IrSr₃Ba (Pmn2₁), 193Ir Mössbauer spectroscopy by r²SCAN+rVV10 => Ir IS vs. Ir metal 2.88 mm/s
ZnIr₂Ta (Pmmm), 193Ir Mössbauer spectroscopy by r²SCAN => Ir IS vs. Ir metal 0.41 mm/s